First-principles data

Within SevenNet-l3i5 (machine-learned potential), TiGe2O6 (space group C2/c, monoclinic) is found to have a formation energy of -2.08 eV per atom.
Within DFT-r2SCAN, ordered In0.5Ga0.5P (space group Amm2, orthorhombic) is found to have a formation energy of -0.43 eV per atom.
Within DFT-PBE, ZrVP (space group Pnma) (remark: doubtful: it includes the strain energy of another functional's geometry) is found to have a formation energy of -1.14 eV per atom.
Al3CoRu2 (space group Cmmm, orthorhombic) was studied in SevenNet-0 (machine-learned potential), where its formation energy equals -0.68 eV per atom.
Within DFT-PBEsol, Ga4Al2In2As5N3 (space group Pm, monoclinic) is found to have a formation energy of -0.21 eV per atom.
Within DFT-PBE, NbTaSc2N4 (space group P-6m2, hexagonal) is found to have a formation energy of -1.66 eV per atom.
Hg5Zn4S3Te6 (space group P1, triclinic) was studied in DFT-r2SCAN, where its formation energy equals -0.36 eV per atom.
Sn3CSi12 (space group I-4m2, tetragonal) was studied in PET-OMAD-S (machine-learned potential), where its formation energy equals 0.23 eV per atom.
Within DFT-PBE, B2NP (space group R3m) is found to have a formation energy of -0.24 eV per atom.
Within r2SCAN+rVV10, In4Sc7YN12 (space group I4mm, tetragonal) is found to have a formation energy of -1.45 eV per atom.
Within MACE-MPA-0 (machine-learned potential), AgSi4 (space group Fmmm, orthorhombic) (remark: doubtful: it relaxed to a cell whose proportions differ from the given one's by over 8%) is found to have a formation energy of 0.31 eV per atom.
Al2InSc2N5 (space group C2/m, monoclinic) was studied in DFT-PBE, where its formation energy equals -1.08 eV per atom.